Computed values

1. amorphous oxide with a metal composition of In:Ga:Zn = 1:1:2, Zn atom (neighbours O at 1.93, 1.99 and 2.02 Å; H at 1.68 Å; nearest metal In at 3.09 Å; 1.68 Å from the defect) at an O vacancy holding one H (charge -1; as H on metal; the missing O was bonded to 2 In and 2 Zn; nearest metals Zn at 1.9 Å, In at 2.1 Å, Zn at 2.7 Å, In at 3.0 Å and Ga at 3.2 Å): LAK ΔSCF on r2SCAN geometries (remark: not checked against measurements; a learned potential made the glass; metals trap two of the electrons, and in HSE06 such forms are almost never as stable as charge +1; without the cell's charged background, about 0.2 eV higher per unit of positive charge) ΔBE(Zn 2p) relative to the Zn mean in the defect-free film 0.51 eV
2. clean Si(001)-2×1, neutral Te atom on Si's site, 2.36 nm² cell: HSE06-D3(BJ)//r2SCAN+rVV10 (remark: r2SCAN+rVV10 missed its lab check; a structure isn't fully relaxed; its electronic state is in doubt; may include the trapping of the dopant's carrier) second-layer (first subsurface layer) segregation energy, referenced to the ninth layer, negative if favourable -1.55 eV, segregation energy from the ninth to the third atomic layer (between the dimer rows), negative if favourable -0.77 eV, segregation energy from the ninth to the fourth atomic layer (between the dimer rows), negative if favourable -0.73 eV, ΔE(9→6), negative when favorable -0.40 eV
3. geminal-silanol-terminated α-quartz SiO2(0001) (9.7 OH nm⁻²), etch step (*O)SiF3 + CH3F(g) → *OCH3 + SiF4(g) (CH3F breaking the last Si-O back bond; once the site has reacted with 1 HF), 1.44 nm² cell: r2SCAN+rVV10 ZPE correction to the reactant adsorption energy 0.02 eV
4. the product complex of the gas-phase protolysis Pt(CH3)3Cp + HCl → Pt(CH3)3Cl + CpH, singlet: PBE0-D3(BJ)//ωB97X-D3(BJ) (remark: not checked against measurements) relative enthalpy ΔH at 298 K (isolated reactants taken as zero) -29.2 kJ/mol
5. uncovered (0001) face of ruthenium, band of the skeletal bend at CH bonded to two C and Ru (mixed with the bend of CH bonded to two C and Ru; skeletal bend at Ru bonded to two C and 9 Ru; the 2nd highest in wavenumber of 3 such; one mode per cell) at the reacting site after the step RuCp2 → Ru(C5H5)* + C5H5*, 1.0 nm² cell: rev-vdW-DF2 (remark: such values missed their lab check in r2SCAN+rVV10; the product may have lower forms) harm. freq. 744 1/cm
6. monoclinic ZrO2 (P2_1/c), Al_Zr-C_O, charge 0, spin 1/2, on the O site with 3 Zr at a mean 2.09 Å, about C1 symmetry, nucleus: C with 1 O at 1.45 Å, 1 Al at 1.95 Å and 2 Zr at 2.22 to 2.78 Å, part of the defect and with the most spin: r2SCAN on HSE06 geometries (remark: this charge is never the stable one; in a test radical the isotropic part was over 25% off the all-electron value) isotropic ¹³C hyperfine coupling constant 151 MHz, ¹³C anisotropic hyperfine parameter b (A∥ = a + 2b) 67.5 MHz
7. SiHCl3/Mo3Si(110) (Si termination, CO precoverage 3.0 nm⁻²), 1.35 nm² cell: RPBE//rev-vdW-DF2 (remark: the same calculation in rev-vdW-DF2 missed its lab check on clean surfaces) binding energy to the surface (negative if bound) 0.24 eV, shift in adsorption energy vs. the clean surface (positive if weaker) 0.04 eV
8. corundum (Al2O3), Tc_Al center, charge +2, spin 1, about C1 symmetry, nucleus: Al with 6 O at 1.79 to 2.12 Å, 2.88 Å from the atom with the most spin: PBEsol on HSE06 geometries (remark: the isotropic part lacks core polarization) ²⁷Al isotropic hyperfine coupling constant 8.80 MHz, axial part b of the aluminum-27 hyperfine interaction (A∥ = A_iso + 2b) 1.05 MHz
9. elementary step CCCHCHO* + * → CCCHCO* + H* on Rh(100): harmonic transition-state theory on optB88-vdW//rev-vdW-DF2 (remark: the same calculation in rev-vdW-DF2 missed its lab check on barriers) log10 kf(200 °C) in s⁻¹ 7.1, log10 kf(300 °C) in s⁻¹ 8.2, log10 kf(400 °C) in s⁻¹ 9.0, log10 of the reverse rate constant in s⁻¹ at 300 °C, per site at unit coverages 6.5
10. zero-bias MIM junction of FE Hf0.5Zr0.5O2(001) (Pca2_1) with W(110) on both sides, 8 cation planes thick, ordered alloy, bcc W strained to fit the film, abrupt single-domain model, polarization counted from cubic fluorite, with Mo in place of all the outermost cations and 1 O added for each outermost cation at its top interface, polarized away from the top interface, planes counted from the interface that the polarization points away from: r2SCAN+rVV10 (remark: not checked against measurements) average cation Bader charge in cation layer 7 2.66 e, average cation Bader charge in cation layer 8 2.30 e
11. (100) silicon with a 2×1 dimer reconstruction and every dimer atom singly Cl-terminated, etch step (*Si)2(*SiCl)SnCl → the surface without it + SnCl2(g) (SnCl2 leaving, with its neighbour's Cl; Sn in place of the reacting Si atom), 1.18 nm² cell: rev-vdW-DF2//r2SCAN+rVV10 (remark: r2SCAN+rVV10 missed its lab check on desorption; for the first to leave a perfect terrace; other bonds change too) rxn energy (to sep. products) 3.85 eV, E_des of the gaseous product 0.64 eV
12. amorphous In-Ga-Zn oxide (In:Ga:Zn = 2:1:2), In atom (bonded to 6 O; 3.66 Å from the defect) at an O vacancy holding one H (charge +1; as H on metal; the missing O was bonded to 1 Ga and 3 Zn; nearest metals Zn at 2.0 Å, Zn at 2.2 Å, Ga at 2.3 Å, Zn at 2.7 Å and Zn at 3.3 Å): HSE06 on r2SCAN geometries (remark: such values missed their lab check, which had only other elements; a learned potential made the glass) C_Q (e²qQ/h) of ¹¹⁵In 206 MHz